Calculated properties

[DFT-HSE06] TiOs2Pb [Fm-3m]: lowest q = 0 optical phonon frequency ν_opt (minus sign if imaginary) = 168.7 cm^-1
[DFT-PBEsol] germanium carbide (GeC) [R-3m, no. 166], -1% biaxial strain in the (0001) plane: lowest q = 0 optical phonon frequency ν_opt (minus sign if imaginary) = 130.7 cm^-1, average lattice thermal conductivity at room temperature = 152.8 W/m·K, 300 K lattice thermal conductivity (LTC) transverse to the c axis = 163.5 W/m·K, κ_L,c(300 K) = 131.5 W/m·K, mean phonon thermal conductivity κ_ph at room temperature, excluding phonon-isotope scattering = 230.9 W/m·K
[DFT-HSE06] NbCoMo4 [Cmm2, no. 35], +2.4% biaxial strain in the (001) plane: lowest q = 0 optical phonon frequency ν_opt (minus sign if imaginary) = -63.88 cm^-1
[optPBE-vdW] YRh [P63/mmc]: lowest q = 0 optical phonon frequency ν_opt (minus sign if imaginary) = 115.6 cm^-1
[HISS+SOC] ordered Zn0.75Cd0.25S [Amm2, no. 38]: lowest q = 0 optical phonon frequency ν_opt (minus sign if imaginary) = 31.68 cm^-1
[BEEF-vdW] Y2ScInN4 [P4/mmm, no. 123]: lowest q = 0 optical phonon frequency ν_opt (minus sign if imaginary) = -171.8 cm^-1
[DFT-PBEsol] Ta3TiRh2 [P4mm, no. 99]: lowest q = 0 optical phonon frequency ν_opt (minus sign if imaginary) = 80.94 cm^-1
[DFT-PBEsol] Ga3AlN3As [P3m1, no. 156]: lowest q = 0 optical phonon frequency ν_opt (minus sign if imaginary) = 59.70 cm^-1
[PET-OMAD-S (machine-learned potential)] V10InGa [C2/m], +1% biaxial strain in the (100) plane: lowest q = 0 optical phonon frequency ν_opt (minus sign if imaginary) = 68.93 cm^-1
[MACE-MPA-0 (machine-learned potential)] ScPtPd2 [P4/mmm, no. 123], at 10 GPa: lowest q = 0 optical phonon frequency ν_opt (minus sign if imaginary) = 126.4 cm^-1
[PET-OMat-S (machine-learned potential)] FeCo3Mn4 [Im-3m, no. 229]: lowest q = 0 optical phonon frequency ν_opt (minus sign if imaginary) = 173.7 cm^-1
[DFT-PBEsol] WNi6Zn [P4/mmm], +2% biaxial strain in the (001) plane: lowest q = 0 optical phonon frequency ν_opt (minus sign if imaginary) = 137.2 cm^-1
[r2SCAN+D3(BJ)] Zr2S2SeTe [P3m1, no. 156], +0.5% biaxial strain in the (0001) plane: lowest q = 0 optical phonon frequency ν_opt (minus sign if imaginary) = 26.02 cm^-1
[DFT-PBEsol] TaW3Mo4 [Pmmm], +0.75% biaxial strain in the (100) plane: lowest q = 0 optical phonon frequency ν_opt (minus sign if imaginary) = 98.68 cm^-1
[MACE-MPA-0 (machine-learned potential)] YPdHgGe2 [I-4m2, no. 119], on the lattice of YPdZnGe2: lowest q = 0 optical phonon frequency ν_opt (minus sign if imaginary) = 48.46 cm^-1
[DFT-PBEsol] La3BiO3 [C2/m, no. 12]: lowest q = 0 optical phonon frequency ν_opt (minus sign if imaginary) = 44.83 cm^-1
[r2SCAN+rVV10] Co2CrS4 [P-42m, no. 111] (remark: doubtful): lowest q = 0 optical phonon frequency ν_opt (minus sign if imaginary) = -372.4 cm^-1
[DFT-PBEsol] LiIn2AsS2 [I-4m2]: lowest q = 0 optical phonon frequency ν_opt (minus sign if imaginary) = 51.12 cm^-1, average lattice thermal conductivity at room temperature = 11.45 W/m·K, 300 K lattice thermal conductivity (LTC) transverse to the c axis = 14.07 W/m·K, mean phonon thermal conductivity κ_ph at room temperature, excluding phonon-isotope scattering = 11.49 W/m·K
[PET-OMAD-S (machine-learned potential)] In3GaN2SbP [Cm]: lowest q = 0 optical phonon frequency ν_opt (minus sign if imaginary) = 45.01 cm^-1
[DFT-PBEsol] Ta5Ru [Cmmm, no. 65], +4.5% uniaxial strain along [100], other dimensions held: lowest q = 0 optical phonon frequency ν_opt (minus sign if imaginary) = 98.92 cm^-1
[DFT-PBEsol] Mg7Se3Te4 [R3m, no. 160]: lowest q = 0 optical phonon frequency ν_opt (minus sign if imaginary) = 20.22 cm^-1
[DFT-PBEsol] copper trifluoride (CuF3) [R-3c, no. 167], +2.4% biaxial strain in the (10-10) plane: lowest q = 0 optical phonon frequency ν_opt (minus sign if imaginary) = 72.53 cm^-1
[PET-OMat-S (machine-learned potential)] Y3Sc2AlN6 [P3m1, no. 156]: lowest q = 0 optical phonon frequency ν_opt (minus sign if imaginary) = 82.71 cm^-1
[DFT-PBEsol] Li4AgAu3Se4 [C2/m]: lowest q = 0 optical phonon frequency ν_opt (minus sign if imaginary) = -32.23 cm^-1, one-third of the trace of the high-frequency dielectric tensor = 6.911, long-wavelength refractive index n_∞ averaged over polarisation directions = 2.629
[PET-OMat-S (machine-learned potential)] Sr2H3Br [P-3m1]: lowest q = 0 optical phonon frequency ν_opt (minus sign if imaginary) = 75.90 cm^-1
[DFT-PBEsol] InAlAsSb [Pmm2], -1.2% uniaxial strain along [010]: lowest q = 0 optical phonon frequency ν_opt (minus sign if imaginary) = 31.62 cm^-1
[PET-OMat-S (machine-learned potential)] Sn2Bi2Te5 [Cm, no. 8]: lowest q = 0 optical phonon frequency ν_opt (minus sign if imaginary) = 16.48 cm^-1
[DFT-r2SCAN] MnPt8 [I4/mmm, no. 139], +6.75% shear strain between [100] and [001]: lowest q = 0 optical phonon frequency ν_opt (minus sign if imaginary) = 88.62 cm^-1
[r2SCAN+D4] BaSrCu2S2F2 [P4mm, no. 99]: lowest q = 0 optical phonon frequency ν_opt (minus sign if imaginary) = 60.80 cm^-1, one-third of the trace of the high-frequency dielectric tensor = 5.021, long-wavelength refractive index n_∞ averaged over polarisation directions = 2.241, birefringence (n_e − n_o) = -0.343
[MACE-MPA-0 (machine-learned potential)] CaVSb2 [R3m] (remark: doubtful: it relaxed to a cell whose proportions differ from the given one's by over 8%): lowest q = 0 optical phonon frequency ν_opt (minus sign if imaginary) = 97.59 cm^-1
[DFT-r2SCAN] Y5Pb2O12 [C2/m, no. 12]: lowest q = 0 optical phonon frequency ν_opt (minus sign if imaginary) = 70.53 cm^-1
[DFT-r2SCAN] magnesium dioxide (MgO2) [Pa-3, no. 205], -2% biaxial strain in the (001) plane: lowest q = 0 optical phonon frequency ν_opt (minus sign if imaginary) = 221.4 cm^-1, average lattice thermal conductivity at room temperature = 41.28 W/m·K, mean phonon thermal conductivity κ_ph at room temperature, excluding phonon-isotope scattering = 43.72 W/m·K